According to DD-r2SCANH with spin-orbit coupling, Pb$_2$ThO$_4$ (I4/mmm, #139) has a computed band gap of 3.22 eV.
At the HSE06 hybrid DFT level, TlAuSe (P4/nmm, #129) shows a computed band gap of 0.12 eV.
At the HSE06+D3 level, ordered Sr$_{0.75}$Ca$_{0.25}$HBr (P4mm, #99) shows a computed band gap of 4.69 eV.
At the rev-vdW-DF2 level, SnI$_2$Cl$_6$ (Imm2, #44) shows a computed band gap of 1.28 eV.
According to HSE06 hybrid DFT, LuSiB3O8 (P21/c) has a computed band gap of 7.63 eV.
According to HSE06 hybrid DFT, NaN$_3$ (R$\bar{3}$m, #166) has a computed band gap of 5.48 eV.
According to HSE06 hybrid DFT, Pb$_2$OF$_2$ (P$\bar{4}$m2, #115) has a computed band gap of 1.10 eV.
According to DD-r2SCANH, Mg3(BO3)2 (R-3c) has a computed band gap of 8.18 eV.
At the HSE06 hybrid DFT level, VOBr$_2$ (Immm, #71) shows a computed band gap of 1.46 eV.
At the GW (G₀W₀@r2SCAN) level, TiGeO$_4$ (Cmmm, #65) shows a computed band gap of 3.19 eV.
According to GW (G₀W₀@r2SCAN), ordered K$_{0.5}$Na$_{0.5}$B$_5$C (I4/m, #87) has a computed band gap of 2.37 eV.
According to HSE06 hybrid DFT, otavite (CdCO$_3$) has a computed band gap of 4.67 eV.
At the HSE06 hybrid DFT level, In$_3$AsTe$_3$ (Pmm2, #25) shows a computed band gap of 0.48 eV.
At the HSE06 hybrid DFT level, K2S5 (P212121) shows a computed band gap of 2.67 eV.
According to HSE06 hybrid DFT, Au$_2$O(SeO$_3$)$_2$ (Pba2, #32) has a computed band gap of 3.00 eV.
According to HSE06 hybrid DFT, β-Si$_3$N$_4$ has a computed band gap of 5.78 eV. Experimentally, Si3N4 (amorphous) has a band gap of 5.0 eV (298 K).
According to HSE06 hybrid DFT, Cs$_2$NaTlF$_6$ (Fm$\bar{3}$m, #225) has a computed band gap of 5.66 eV.
According to G0W0 with spin-orbit coupling, BaAl2Se4 (P4/nbm) has a computed band gap of 4.66 eV.
According to HSE06 hybrid DFT, KSeO$_2$F (Pnma, #62) has a computed band gap of 4.85 eV.
According to HSE06 hybrid DFT, CuInSi$_2$As$_4$ (P$\bar{4}$2m, #111) has a computed band gap of 0.40 eV.
According to r2SCAN meta-GGA, Te$_3$S (P3$_1$21, #152) has a computed band gap of 0.99 eV.
At the r2SCAN meta-GGA level, α-HgS shows a computed band gap of 1.92 eV. In experiments on it, the band gap is 2.1 eV (cinnabar (alpha), direct).
According to r2SCAN+rVV10, NaAuBi (F$\bar{4}$3m, #216) has a computed band gap of 0.00 eV.
According to r2SCAN meta-GGA, Li$_2$BaGeS$_4$ (I$\bar{4}$2m, #121) has a computed band gap of 2.58 eV. Measurements on Li2BaGeS4 (I-42m) find a band gap of 3.66 eV (tetragonal).